Calculated properties

An In atom (bonded to 5 O; 2.61 Å from the defect) at interstitial H (charge +1; as a hydroxyl; nearest metals Zn at 2.4 Å, Ga at 2.4 Å, In at 2.6 Å, In at 2.6 Å and In at 2.7 Å) in amorphous InGaZnO_x (In/Ga/Zn molar ratio 1/2/1) was studied in LAK on r2SCAN geometries (remark: such values missed their lab check, which had only other elements; a learned potential made the glass), where its indium-115 quadrupolar coupling C_Q equals -155 MHz.

a short-circuited RuAl/KNbO3/RuAl (001) heterostructure with Ru-terminated RuAl and with KNbO3 in the tetragonal P4mm phase (16 cation planes thick, ending in NbO2 below and KO above, CsCl-type RuAl strained to fit the film, abrupt single-domain model, at the top electrode) was studied in r2SCAN+rVV10 (remark: this method missed its lab check; the electrode is strained by up to 5.8%; sensitive to the k-mesh; carriers spilled into the film in r2SCAN+rVV10, so barriers and fields reflect a pinned band edge, not the interface; includes any change in the interface's bonding), where its ΔφBn on switching P from pointing toward the electrode to pointing away from it equals 0.41 eV and its effective screening length of the electrodes equals 0.064 Å.

Within rev-vdW-DF2, the band of the antisymmetric N-C stretch of CH3 bonded to N (the highest in wavenumber of 3 such; one mode per cell) at the reacting site after the step Ti(NMe2)4 → Ti(NMe2)3* + NMe2* on uncovered (111) face of iridium (computational cell 1.0 nm² in area) (remark: such values missed their lab check in r2SCAN+rVV10; the product may have lower forms) is found to have a harmonic frequency of 1142 cm^-1.

Within harmonic transition-state theory on r2SCAN+rVV10//rev-vdW-DF2, the reaction Co(iPr-dad)2* → Co(CH3CH(CH3)NCHCNCH(CH3)CH3)(iPr-dad)* + H* on Si-terminated CoSi2(111) precovered with 6.1 H per nm² (1.49 nm² cell, iPr-dad: 1,4-diisopropyl-1,4-diazabutadiene) (remark: the same calculation in rev-vdW-DF2 missed its lab check on clean surfaces' barriers; may be too fast, as any rise to the separated fragments isn't counted) is found to have a decadic logarithm of the forward rate coefficient in s⁻¹ at 200 °C of -1.9, a decadic logarithm of the forward rate coefficient in s⁻¹ at 300 °C of 0.7 and a decadic logarithm of the forward rate coefficient in s⁻¹ at 400 °C of 2.4.